First-principles data

Co2PtNi (space group P4/mmm) (-1.6% biaxial strain in the (001) plane) was studied in OFR2, where its density of states within about 0.2 eV of the Fermi level equals 0.830 states/eV per atom, its mean Fermi velocity equals 3.811 10⁵ m/s, its spin polarisation near the Fermi level equals -56.95 % and its largest spin moment on one atom equals 1.818 μB.